We ran r2SCAN+rVV10 on MgV2Se3 (P63/mmc) and found that its formation energy is -1.19 eV per atom.